With r2SCAN+rVV10, we obtain for O1 Sc2 Y2 (P4/mmm, No. 123) a net magnetic moment μ of 0.00 Bohr magnetons per atom.